crystal & space group & method & enthalpy of formation [eV per atom] \\
\hline
tetragonal Ta9Co8CuGa2Ge7 & I-4m2, no. 119 & r²SCAN & -0.40 \\
monoclinic Bi2Ti4O11 (bismuth tetratitanate) & C2/c, no. 15 & r2SCAN+U & -2.76 \\
trigonal Ti2NbCdB4 & P3m1, no. 156 & r²SCAN & -0.77 \\
RhH3 & Immm & r2SCAN+rVV10 & 0.01 \\
MoBO4 & I41/amd & r2SCANh & -2.22 \\
Li2GeSe3 & Cmc21 & r2SCAN+rVV10 & -0.87 \\
orthorhombic Cs4Cu2BiP & Amm2, no. 38 & r²SCAN & -0.37 \\
orthorhombic Rb3CuSiTe4 & P212121, no. 19 & r²SCAN & -0.77 \\
orthorhombic RhBO3 & Cmcm, no. 63 & r²SCAN & -1.68 \\
monoclinic BaSbF & P21/m, no. 11 & r²SCAN & -2.48 \\
ZnGa2SiN4 & I-42m & r²SCAN & -0.80 \\
SrMgBiH & P4/nmm & HSE & -0.69 \\
rhombohedral Ta12C7N & R3, no. 146 & r²SCAN & -0.70 \\
trigonal RbBaTiTaO6 & P3m1, no. 156 & r²SCAN & -3.11 \\
tetragonal YOs2Ge2 & I4/mmm, no. 139 & GGA-PBEsol & -0.40 \\
Mg3Ni20B6 & Fm-3m & r²SCAN & -0.29 \\
rhombohedral LaSc3C3 & R3c, no. 161 & HSEsol & -0.35 \\
Li5Ir4F & P63/mmc & r2SCAN+rVV10 & -0.78 \\
Ta3Re2B2 & Cmmm & r²SCAN & -0.70 \\
monoclinic Ta5Nb4Ni28 & C2/m, no. 12 & r²SCAN & -0.30 \\
orthorhombic ordered SnSe0.5S0.5 & Pmn21, no. 31 & r²SCAN & -0.47 \\
tetragonal W5Si9P & I4mm, no. 107 & r²SCAN & -0.27 \\
tetragonal AgCu2PSe4 & I-42m, no. 121 & r²SCAN & -0.19 \\
tetragonal PdSi3P4 & I-42m, no. 121 & r2SCAN+rVV10 & -0.25 \\